Computed values

At the r²SCAN level, a Ga atom (bonded to 4 O; 3.74 Å from the defect) at an O vacancy holding one H (charge -1; as H on metal; the missing O was bonded to 3 Ga and 1 Zn; nearest metals Ga at 1.5 Å, Ga at 1.8 Å, Zn at 2.2 Å, Ga at 2.4 Å and Zn at 3.4 Å) in amorphous In-Ga-Zn oxide (In:Ga:Zn = 1:4:1) (remark: such values missed their lab check; a learned potential made the glass; it may ionize in a larger cell; metals trap two of the electrons, and in HSE06 such forms are almost never as stable as charge +1) shows a nuclear quadrupole coupling constant C_Q of ⁷¹Ga of -13.0 MHz and an asymmetry parameter η of the electric field gradient tensor of 0.40.

At the HSE06 on r2SCAN geometries level, a Ga atom (bonded to 4 O and 1 H; to 4 O without the defect; 1.89 Å from the defect) at interstitial H (charge -1; as H on metal; nearest metals Ga at 1.5 Å, Ga at 1.9 Å, Ga at 2.8 Å, In at 3.0 Å and Ga at 3.1 Å) in indium gallium oxide (amorphous, 1 In per 2 Ga) (remark: such values missed their lab check; a learned potential made the glass; usually not the lowest form at this charge) shows a nuclear quadrupole coupling constant C_Q of ⁷¹Ga of 19.7 MHz.

At the r²SCAN level, a Ga atom (with a share of the trapped electrons; neighbours O at 1.90, 1.98 and 1.98 Å; nearest metal Zn at 2.42 Å; 1.75 Å from the defect) at an O vacancy with one H 2.2 Å away (charge -1; as H on metal; the missing O was bonded to 1 In, 1 Ga and 2 Zn; the metals nearest to the vacant site are Ga at 1.7 Å, Zn at 1.8 Å, Zn at 2.3 Å, In at 2.4 Å and Zn at 2.9 Å) in amorphous InGaZnO4 quenched at 3 K/ps (remark: such values missed their lab check; a learned potential made the glass; metals trap two of the electrons, and in HSE06 such forms are almost never as stable as charge +1) shows a nuclear quadrupole coupling constant C_Q of ⁷¹Ga of -32.8 MHz and an asymmetry parameter η of the electric field gradient tensor of 0.88.

According to r²SCAN, a Ga atom (bonded to 4 O; 3.96 Å from the defect) at an O vacancy holding one H (charge +1; as H on metal; the missing O was bonded to 3 Ga; nearest metals Ga at 1.8 Å, Ga at 2.3 Å, Ga at 3.1 Å, Zn at 3.1 Å and Ga at 3.5 Å) in gallium zinc oxide (amorphous, 5 Ga per 1 Zn) (remark: such values missed their lab check; a learned potential made the glass; the sign means little, as η is near 1) has a nuclear quadrupole coupling constant C_Q of ⁷¹Ga of 19.4 MHz and an asymmetry parameter η of the electric field gradient tensor of 0.99.

According to r2SCAN with semicore states, a Ga atom (bonded to 4 O at 1.81 to 1.89 Å) in amorphous multicomponent oxide with In, Ga and Zn cations in a mole ratio of 2:1:3 (defect-free, quenched sample 6) (remark: such values missed their lab check; a learned potential made the glass) has a nuclear quadrupole coupling constant C_Q of ⁷¹Ga of 16.7 MHz.

At the r²SCAN level, a Ga atom (bonded to 4 O; 3.63 Å from the defect) at interstitial H (charge -1; as a hydroxyl; nearest metals Ga at 2.4 Å, Ga at 2.4 Å, Ga at 2.6 Å, Ga at 2.9 Å and Ga at 3.0 Å) in amorphous Ga-Zn oxide (Ga:Zn = 2:1) (remark: such values missed their lab check; a learned potential made the glass; metals trap two of the electrons; includes a lasting rearrangement of the glass) shows a nuclear quadrupole coupling constant C_Q of ⁷¹Ga of 14.7 MHz and an asymmetry parameter η of the electric field gradient tensor of 0.48.

At the r2SCAN with semicore states level, a Ga atom (bonded to 5 O at 1.84 to 2.14 Å) in amorphous multicomponent oxide with In, Ga and Zn cations in a mole ratio of 1:2:1 (defect-free, quenched sample 7) (remark: such values missed their lab check; a learned potential made the glass) shows a nuclear quadrupole coupling constant C_Q of ⁷¹Ga of 15.9 MHz.

At the HSE06 on r2SCAN geometries level, a Ga atom (bonded to 5 O; 3.57 Å from the defect) at an O vacancy with one H 2.8 Å away (charge -1; as H on metal; the missing O was bonded to 3 Ga; the metals nearest to the vacant site are Ga at 1.5 Å, Ga at 1.7 Å, Ga at 2.2 Å, Ga at 3.2 Å and Ga at 3.3 Å) in indium gallium oxide (amorphous, 1 In per 5 Ga) (remark: such values missed their lab check; a learned potential made the glass; metals trap two of the electrons, and in HSE06 such forms are almost never as stable as charge +1) shows a nuclear quadrupole coupling constant C_Q of ⁷¹Ga of -21.9 MHz.